Task: estimate the rev-vdW-DF2 result for the reaction dmbd* → CH3C(CH)C(CH2)CH3* + H* on Ru(10-11) (dmbd: 2,3-dimethylbutadiene).
Answer: C-H distance in the transition state (breaking bond) 1.57 Å, magnitude of the transition state's imaginary frequency (rigid slab) 917 cm-1, net Bader charge on the adsorbate in the transition state -0.65 e and zero-point correction to the forward barrier -0.20 eV

Task: estimate the rev-vdW-DF2 result for the reaction CH₂C(O)CC(CH)O* + O* → CH₂C(O)CC(C)O* + OH* on the Mo(110) surface.
Answer: C-H distance in the transition state (breaking bond) 1.49 Å, H-O distance in the transition state (forming bond) 1.20 Å, magnitude of the transition state's imaginary frequency (rigid slab) 1405 cm-1, net Bader charge on the adsorbate in the transition state -3.43 e and zero-point correction to the forward barrier -0.06 eV